Calculations on Y₂MnZrS₆ in #146 (uud spin arrangement) with PBEsol+SOC yield a calculated band gap of 0.9 eV.
Experiment gives unstrained Al2SiO5 (kyanite, P-1) a band gap of 9.4 eV (300 K, normal-incidence specular reflectance). Calculations on kyanite (Al₂SiO₅) in #2 (-1.6% uniaxial strain parallel to [100]) with PBE0@PBE yield a calculated band gap of 8.6 eV.
With GW (G0W0@HSE06), we obtain for In₂HfSiO₇ in #8 (-0.8% uniaxial strain parallel to [001]) a calculated band gap of 5.2 eV.
Calculations on C₈H₇BrO₂ in #2 (-2% biaxial strain parallel to (001)) with rVV10 yield a calculated band gap of 2.1 eV.
Calculations on CaAu₂GeS₂Se₂ in #5 (+1.2% biaxial strain parallel to (100)) with PBE0 yield a calculated band gap of 2.5 eV.
Calculations on Ag2Cu2AlInGa2Se4Te4 in C2 (+2% biaxial strain in the (100) plane) with rMS-RPBEl yield a calculated band gap of 0.4 eV.
With HSE, we obtain for GdYO₄ in #8 (in the unit cell of LuYO₄) a calculated band gap of 5.7 eV.
Calculations on TaNbAs₂ in #44 with r²SCAN yield a calculated band gap of 0.0 eV.